First-principles data

TiFeCoSi (F-43m), (001) biaxial strain, ε = -0.75%
functional: MS-B86bl
DOS within ~0.2 eV of EF: 0.434 states/eV per atom
⟨vF⟩: 2.515 10⁵ m/s
degree of spin polarisation around EF: 100 %
largest atomic spin magnetic moment: 0.688 μ_B
E_strained − E_unstrained: 1.151 meV atom⁻¹
mean in-plane normal stress in the tension-positive convention: -1.920 GPa